The etch step (*O)3Si(OH) + H2O(g) + NH3(g) → (*O)2Si(OH)2 + *OH + NH3(g) (H2O breaking the Si-O back bond, with NH3 as the proton's relay) on α-cristobalite SiO2(101) at a single-silanol coverage of 4.9 groups/nm² (lateral cell size: 1.63 nm²) was studied in HSE06-D3(BJ)//r2SCAN+rVV10 with a ωB97M-V cluster correction (remark: not checked against measurements; a better way to the gas may need less), where its desorption energy of the gaseous product equals 0.57 eV.